Crystal  Space group  System  Method  Remark  Result
WSnS4  P-3m1  Se substituting for S (site 3 of 4), 1 in 24  r²SCAN+D3(BJ)  -  calculated E_gap (HOMO-LUMO) 0.000 eV
Nb2WSe2S4  Cm  -  LDA  -  DOS within ~0.4 eV of E_F 0.350 states/eV per atom
Ag3 Ga9 Sr1  P-1  neutral Ga monovacancy (5-fold site), relative to the pure elements, supercell of 26 atoms  r²SCAN-L  doubtful: it includes the strain energy of another functional's geometry  formation enthalpy -0.01 eV
Co8 P8 Se3 Te5  P1  -  r²SCAN+rVV10  -  E_form -0.38 eV/atom
Al3 Ca2 Rh1  R-3m  La atom occupying a Ca lattice site, site fraction 1/8  HSE06  doubtful: it includes the strain energy of another functional's geometry  ΔE_sub -0.40 eV
Co1 Sn1 Ti1  Pnma  -  r2SCAN  -  unit-cell parameter a 8.313 Å; b-axis length 4.097 Å; c lattice constant 5.930 Å; crystallographic density D_x 7.416 g/cm3; mean nearest-neighbour (NN) spacing 2.525 Å; minimum interatomic distance 2.503 Å
Ag1 Cu5  P4/mmm  -  BEEF-vdW  -  calculated bandgap energy 0.00 eV
Ag1 Se4 Zr2  I41/amd  W atom occupying a Zr lattice site, site fraction 1/8  optB86b-vdW  doubtful: the average over energy may be far from the value at the Fermi level itself, and can even change the other way  DOS within ~0.4 eV of E_F 0.265 states/eV per atom